Sr₂CoRuO₆ (P1, No. 1)
functional: r2SCAN
mass density: 5.81 g cm⁻³
decomposition energy (negative if stable): 47 meV atom⁻¹
E_coh per atom: 5.21 eV per atom

ZrFe5 (F-43m)
functional: r2SCAN
mass density: 7.57 g cm⁻³
decomposition energy (negative if stable): -9 meV atom⁻¹
E_coh per atom: 4.95 eV per atom
N(EF): 0.39 per eV per atom

ZrGeTe (P4/nmm)
functional: PBE
mass density: 7.31 g cm⁻³
decomposition energy (negative if stable): -41 meV atom⁻¹
E_coh per atom: 4.91 eV per atom
N(EF): 0.21 per eV per atom
experiment: density = 7.66 g/cm³ (tetragonal, X-ray density)

LiMn₂N₃ (Cmc2₁, No. 36)
functional: r2SCAN
mass density: 4.05 g cm⁻³
decomposition energy (negative if stable): 133 meV atom⁻¹
E_coh per atom: 4.16 eV per atom
N(EF): 0.24 per eV per atom

RbZn4SbAs2 (R-3m)
functional: r2SCAN
mass density: 5.33 g cm⁻³
decomposition energy (negative if stable): 20 meV atom⁻¹
E_coh per atom: 2.19 eV per atom

MgGa₃ (I4/mmm, No. 139)
functional: PBE
mass density: 5.15 g cm⁻³
E_coh per atom: 2.43 eV per atom
N(EF): 0.35 per eV per atom

CrPt₃Ge (P4/nmm, No. 129)
functional: PBE
mass density: 14.67 g cm⁻³
decomposition energy (negative if stable): 19 meV atom⁻¹
E_coh per atom: 5.24 eV per atom
N(EF): 0.56 per eV per atom

Li₂GeAs₂ (C2/c, No. 15)
functional: r2SCAN
mass density: 3.76 g cm⁻³
E_coh per atom: 2.98 eV per atom

LaCu₅S₄ (P2/c, No. 13)
functional: PBE
mass density: 5.39 g cm⁻³
decomposition energy (negative if stable): 23 meV atom⁻¹
E_coh per atom: 4.06 eV per atom

Be₄Cr₃N₇ (R3, No. 146)
functional: r2SCAN
mass density: 3.88 g cm⁻³
decomposition energy (negative if stable): 203 meV atom⁻¹
E_coh per atom: 4.98 eV per atom
N(EF): 0.40 per eV per atom

Na₂S (P3m1, No. 156)
functional: r2SCAN
mass density: 1.90 g cm⁻³
decomposition energy (negative if stable): 35 meV atom⁻¹
E_coh per atom: 2.94 eV per atom
experiment: Na2S (C1, Fm-3m): density = 1.856 g/cm³; Na2S (Fm-3m): cohesive energy = 208 kcal/mol (298 K)

LuCu₅S₄ (P2₁/m, No. 11)
functional: PBE
mass density: 5.93 g cm⁻³
decomposition energy (negative if stable): 50 meV atom⁻¹
E_coh per atom: 3.98 eV per atom
experiment: LuCu5S4 (hexagonal Cu5RTe4 type): density = 5.6 g/cm³ (X-ray density)